{"compound": "TaMnP", "space_group": "Pnma", "system": "(100) surface, ending in half a plane of Ta over Mn", "method": "r²SCAN", "work function [eV]": 3.7}
{"compound": "orthorhombic ScCoGa2 (010) surface", "space_group": "Cmcm", "system": "top layer Sc, then 2 Ga", "method": "r²SCAN", "work function [eV]": 3.2}